DFT results

crystal, space group, system, method, remark, result
w-ZnO:Sr with Sr at 4.17% of cation sites, -, "fully relaxed, single Zn46Sr2O48 SQS, single domain", HSE06, not checked against measurements, e33 1.19 C/m²; e31 -0.56 C/m²; e15 -0.44 C/m²; effective e31 of a clamped film -1.16 C/m²
"amorphous mixed oxide of indium, gallium and zinc in the atomic proportions 5:1:6", -, "Ga atom (bonded to 4 O; 3.70 Å from the defect) at an O vacancy holding one H (charge +1; as H on metal; the missing O was bonded to 2 In and 2 Zn; nearest metals Zn at 2.0 Å, In at 2.2 Å, Zn at 2.2 Å, In at 2.3 Å and Ga at 3.7 Å)", r2SCAN, such values missed their lab check; a learned potential made the glass, C_Q(⁷¹Ga) 34.7 MHz; quadrupole asymmetry parameter η 0.06
(111)-oriented bixbyite-phase In2O3 with HCl adsorbed on its previously bare surface at an areal density of 3.4 nm⁻², -, "removal of one surface atom as H2O(g), A = 1.78 nm² per surface cell", HSE06//r2SCAN+rVV10, not checked against measurements; an upper bound, "ΔE_removal at the most favorable site found, with any ligands drawn from the surface 0.66 eV"
dissociative electron attachment to gas-phase La(SiH3)3 yielding rearranged La(SiH3)2⁻ and SiH3, -, -, PBE0-D3(BJ)//ωB97X-D3(BJ), not checked against measurements, thermochemical threshold E_th(0 K) 0.81 eV
GaAs, -, "Si_Ga–Vac_Ga pair, q = -2", r2SCAN, "such values missed their lab check, which had only other elements; one k-point can split like atoms by about 0.3 eV", "initial-state Ga 2p core-level binding-energy shift relative to the perfect crystal, averaged over 2 atoms 3.3 Å from the defect center -0.45 eV; initial-state Ga 2p core-level binding-energy shift relative to the perfect crystal, averaged over 2 atoms 3.4 Å from the defect center -0.49 eV; initial-state ΔBE(Ga 2p) vs. defect-free crystal (single atom at r = 4.4 Å from defect center) -0.60 eV; initial-state Ga 2p core-level binding-energy shift relative to the perfect crystal, averaged over 4 atoms 5.2 Å from the defect center -0.63 eV; initial-state ΔBE(Ga 2p) vs. defect-free crystal (single atom at r = 5.9 Å from defect center) -0.60 eV"
reaction SiCH3* + H* → CH4* + Si* on Si-terminated tetragonal MoSi2(112) precovered with 14.5 O per nm², -, lateral cell area: 1.24 nm², rev-vdW-DF2, "not checked against measurements; the surface itself rearranges; the layer rearranges into a higher form than its reference, and a lower one may exist; the layer has a lower arrangement that the search missed; may include a further rebuilding of the surface; the products may have a lower form, or attract", ΔE_r (each adsorbed species calculated separately) 1.11 eV
Ni3Al, Pm-3m, "Cl migration by the interstitial mechanism, under 1 bar each of HCl and H2, as if the solution stayed dilute and no compound formed", RPBE + harmonic transition-state theory on rescaled r2SCAN geometries and vibrations, "not checked against measurements; run without spin, though r2SCAN would give the crystal moments; the small cell strains the interstitial, raising its energy; the small cell strains the saddle, raising its energy", log₁₀ of the permeability Φ (atoms m⁻¹ s⁻¹) at 100 °C -64.5; log₁₀ of the permeability Φ (atoms m⁻¹ s⁻¹) at 400 °C -28.1; log₁₀ of the permeability Φ (atoms m⁻¹ s⁻¹) at 800 °C -11.2
isomerization of the cyclic adsorbate cyclo[C(CHC)CHCHCHCH]* to ring-opened CHCHCHCHCCHC* on Ru(10-11), -, -, r2SCAN+rVV10//rev-vdW-DF2, not checked against measurements, ΔE_r (each adsorbed species calculated separately) 0.05 eV
gas-phase dissociative electron attachment e⁻ + BMe(NEtMe) → B(NEtMe) + CH3⁻, -, -, r2SCAN-D4//ωB97X-D3(BJ), not checked against measurements, thermochemical threshold E_th(0 K) 3.21 eV
gas-phase reaction Mo(NEtMe)5 → Mo(NEtMe)4 + NEtMe, -, -, PBE0-D3(BJ), not checked against measurements, "bond dissociation enthalpy, ΔH_298 113.9 kJ mol⁻¹; entropy of reaction at 298 K and 1 bar 214 J/(mol K)"
"amorphous mixed oxide of indium, gallium and zinc in the atomic proportions 4:2:3", -, "O atom (bonded to 2 In, 1 Ga and 1 Zn at 1.90 to 2.30 Å), quenched structure 5, no defects", HSE06 on r2SCAN geometries, such values missed their lab check; a learned potential made the glass, NQCC C_Q for ¹⁷O -2.50 MHz
hydrogenated a-C containing 36 atom % H (C96H54 supercell), -, one Xe atom, transition-state theory on rev-vdW-DF2 on r2SCAN+rVV10 geometries, "not checked against measurements; the glass is a bond-switching model; uncertain by an order of magnitude or more; a real film may be far more permeable; in some cells the gas is partly an ion, which semilocal DFT favours", "5-cell median of log₁₀ permeability at 25 °C in the dilute limit, with permeability in mol·m/(m²·s·Pa) -85.0; 5-cell median of log₁₀ permeability at 200 °C in the dilute limit, with permeability in mol·m/(m²·s·Pa) -58.9; 5-cell median of log₁₀ permeability at 400 °C in the dilute limit, with permeability in mol·m/(m²·s·Pa) -45.6"
SiO2-on-silicon system with (001) substrate orientation, -, added F atom (bonded to 1 Si at 1.57 Å; 3.9 Å into the amorphous SiO2 from the interface) at an O dangling bond (backed by one Si) with F in place of the O (charge 0; 3.9 Å into the amorphous SiO2 from the interface) in a stack, HSE06 ΔSCF, atoms' shifts narrowly missed their lab check; one small model of the interface, "E_VBM(Si) − E_CL(F 1s), calibrated to one experimental line 686.48 eV"
reaction CHC* → CH* + C* on Ni/Si-terminated NiSi(010) (axes b < a < c), -, -, harmonic transition-state theory on r2SCAN+rVV10//rev-vdW-DF2, "the same calculation in rev-vdW-DF2 missed its lab check on barriers; the saddle has no imaginary mode on a rigid slab; the barrier may be too low, as DFT didn't follow the whole path", "base-10 logarithm of the forward reaction rate constant in s⁻¹ at 200 °C 4.6; base-10 logarithm of the forward reaction rate constant in s⁻¹ at 300 °C 6.0; base-10 logarithm of the forward reaction rate constant in s⁻¹ at 400 °C 7.1; log10 of the site-normalized backward rate constant in s⁻¹ at unit coverages, 300 °C 2.7"
O vacancy with added S near the amorphous SiO2/amorphous InGaZnO4 interface (model 2), -, "a-InGaZnO4 side of interface 1, d = 3.2 Å", HISS, one site in one model; a nearby site is lower; a lower state of another sort isn't counted; a lower structure may be missing; not checked against measurements, "sulfur binding energy (positive when bound, relative to the free atom) for E_F at the top of the valence band of amorphous InGaZnO4 -0.49 eV; E_b(S) at E_F = midgap of a-InGaZnO4 (vs. free S atom, E_b > 0 means bound) 3.06 eV"
"nitrogen-on-oxygen substitutional defect in InGaZnO4 (amorphous, low density, 5.53 g/cm³)", -, averaged over sites, DD-PBE0, "a learned potential made the glass; not checked against measurements, and a related check on crystals missed; a single hole may be bound too weakly", (0/+) CTL below the CBM 1.35 eV; (−/0) CTL below the CBM 1.34 eV; (0/+) CTL above the VBM 2.26 eV; (−/0) CTL above the VBM 2.28 eV
"TiN/Al0.67Sc0.33N/TiN stack in short circuit ((0001)-oriented wurtzite film, Ti-terminated (111) electrodes)", -, "8 cation planes thick, ordered alloy with zigzag chains of the rarer cation, rock-salt TiN strained to fit the film, abrupt single-domain model, with 1 N added for each outermost cation at its top interface, polarized toward the top interface", TASK on r2SCAN+rVV10 geometries, the same calculation in HSE06 missed its lab check; the electrode is strained by up to 5.6%, n-type Schottky barrier with polarisation pointing away from the interface 0.91 eV; electron barrier height for polarization directed toward the interface 2.46 eV; φ_Bp at the interface where P points from the electrode into the film 3.11 eV; depth of the valence-band maximum below the electrode Fermi level (P toward the interface) 1.56 eV
gas-phase reaction CoCl2(tmeda) + HF → CoFCl(tmeda) + HCl, -, tmeda: tetramethylethylenediamine, ωB97M(2)//PBE0-D3(BJ), not checked against measurements; the saddle lies below the separated products; the barrier from the reactants' complex may be much higher, "enthalpy of activation, ΔH‡, at T = 298 K for a single step, with separated reactants as the zero of enthalpy 15.9 kJ mol⁻¹"
Ta(NMe2)5 adsorbed on amorphous SiO2 with 4.1 Si-CH3 per nm², -, molecularly adsorbed at 0.69 per nm², RPBE-D3//r2SCAN+rVV10, "not checked against measurements; one small patch, and a learned potential made the glass", adsorption energy E_ads (negative = exothermic) -0.73 eV
Ta(CH3OH)N adsorbed on the N-terminated (10-11) surface of ε-TaN, -, -, rev-vdW-DF2, this method missed its lab check, "energy of formation from Ta(s), CH4(g), H2O(g), NH3(g) and H2(g) -0.63 eV"
gas-phase reaction CH3CHNCH3 → CH3CHNCH2 + H, -, -, a collision-limit estimate on PBE0-D3(BJ) with Lindemann falloff, not checked against measurements, "log10 of the upper-bound rate coefficient in s⁻¹ (300 °C, 100 Pa N2 buffer gas) -15.1"
RuI(CO) → Ru(CO) + I (gas phase), -, -, r2SCAN-D4//ωB97X-D3(BJ), "not checked against measurements; includes a large, rough spin-orbit shift; a ground state's spin is unsure", bond dissociation energy (BDE) at 0 K 2.48 eV
amorphous HfO2 between TiN(001) electrodes with 5.2 more O per nm², -, Hf atom (bonded to 6 O at 2.05 to 2.19 Å; 3.0 Å from the defect's centre; 2.9 Å into the amorphous HfO2 from the electrode's outer plane) at an N vacancy (in the electrode's outer plane) in a stack, PBEsol ΔSCF on r2SCAN geometries, "atoms' shifts narrowly missed their lab check; one small model of the interface; the stack has a lower, rebuilt form; atoms move off their sites; the frozen core made Hf's shifts 21% too large in test molecules", "Hf 4f binding energy shift with respect to the same atom without the defect -0.04 eV; Hf 4f core-level shift in the initial-state approximation, with respect to the same atom in the absence of the defect 0.00 eV; Hf 4f chemical shift due to final-state effects, relative to the same atom in the defect-free system -0.04 eV"
VSi2, "P6222, hexagonal", point defect C_i, LAK + defect scattering theory, "not checked against measurements; only the initial slope, as a whole at.% may add far less", "average residual resistivity per at.% over crystal directions, dilute limit 59.0 μΩ cm per at.%"